With DFT (r2SCAN), we obtain for A15 GaV3 (100) in Pm-3n (half a plane of V termination above V2Ga) a surface formation energy of 2.31 J/m2.